tetragonal ZnNb2Hf2 in I4/mmm, no. 139, (110) facet, 9.4 Å film
functional: r2SCAN
E_surf: 2.00 J m⁻²